Computed values

compound & symmetry & functional & remark & energy of mixing from Ge2BiNbO6 and Ge2BiTaO6 in the R3 structure [meV/atom] \\
\hline
Ge4Bi2TaNbO12 & P1 & HSE06 & doubtful: it includes the strain energy of another functional's geometry & -0.067 \\